Calculated properties

Formula, Case, Method, Remark, E_vac − E_CBM [eV]
CdSeMoO6, "sheet, +1.5% biaxial strain in its plane", DFT (PBEsol), -, 5.1
ZrHfSeS3O2, "freestanding sheet, under an in-plane biaxial strain of -1%", DFT (PBE), doubtful, 4.0
molybdenum trioxide, "freestanding sheet, under an in-plane biaxial strain of -1%", DFT-LDA, -, 7.1
Zr2HfSe6, freestanding sheet, BLYP, -, 4.8
ordered WS0.5Se1.5, freestanding sheet, HSE06@PBE, doubtful, 3.0
ScGe2SbSe5, "freestanding sheet, under an in-plane biaxial strain of -1.5%", HSE06 hybrid DFT, doubtful, 3.8
InSe, "sheet, +2% biaxial strain in its plane", HSE06@PBE, -, 3.4
Sn2NBr, "sheet, +1.6% uniaxial strain in its plane, at right angles to a shortest lattice vector", HSE06@PBE, -, 4.6
WCrO6, sheet, DFT (PBE), doubtful, 6.8
SbInSeTe2, freestanding sheet, DFT (PBEsol), doubtful, 4.3
NbTaSe2S2I4, freestanding sheet, DFT (PBE), -, 3.6
tungsten diselenide, freestanding sheet, HSEsol, -, 3.3
antimony trisulfide, freestanding sheet, HSE06@PBE, -, 4.2
Bi4S3Se3, sheet, vdW-DF2, -, 5.6
ReWNbS6, freestanding sheet, r2SCAN meta-GGA, -, 4.5
BePS3, freestanding sheet, DFT (PBEsol), -, 4.0
Bi2SSeTe, "sheet, +1.5% biaxial strain in its plane", r2SCAN meta-GGA, doubtful, 4.8
ordered PbS0.5Se0.5, freestanding sheet, r2SCAN meta-GGA, doubtful, 2.7
Bi2BaTe4, freestanding sheet, DFT (PBE), -, 4.6
Ti2ZrHf2S10, "freestanding sheet, uniaxial ΔL/L0 = +0.5% along the in-plane direction orthogonal to a shortest lattice vector", DFT (PBEsol), -, 5.6
WMoTe4, "sheet, +2.4% biaxial strain in its plane", revTPSS, -, 4.0
hafnium diselenide, "freestanding sheet, under an in-plane biaxial strain of -1%", DFT (PBE), -, 5.5
SnHfS4, freestanding sheet, HSE06 hybrid DFT, -, 6.0
HfSSe, freestanding sheet, HSE06@PBE, -, 4.6